Calculated properties

formula & space group & case & functional & remark & result \\
\hline
C15 ZrV2 & No. 227 & (001) biaxial strain, ε = -3.6% & DFT-r2SCAN & - & mean density of states in a window of roughly ±0.2 eV centred on E_F 1.813 states/eV per atom; strain energy 5.855 meV atom⁻¹; mean in-plane stress σ_∥ (positive = tensile) -3.637 GPa \\
hexagonal Ag3 Ge1 La3 Si2 & No. 174 & biaxially strained by +1% in the (0001) plane, cell otherwise fixed & DFT-PBEsol & doubtful & mean density of states in a window of roughly ±0.2 eV centred on E_F 0.179 states/eV per atom \\